Simulation summary

At the transition-state theory on rev-vdW-DF2//r²SCAN+rVV10 level, the reaction AsH3(g) + H* → AsH2* + H2(g) (exchange with a surface group; the two bonds swap partners) at a surface Si atom on Si(110) surface covered with adsorbed hydrogen (1.25 nm² surface cell) (remark: not checked against measurements) shows a log10 of the reaction rate per free site in s⁻¹ from the gas at 1 Torr and 400 °C of -10.3, a log10 of the reaction rate per free site in s⁻¹ from the gas at 1 Torr and 600 °C of -7.2, a log10 of the reaction rate per free site in s⁻¹ from the gas at 1 Torr and 800 °C of -5.2 and a log10 of the reaction rate per free site in s⁻¹ from the gas at 1 Torr and 1000 °C of -3.8.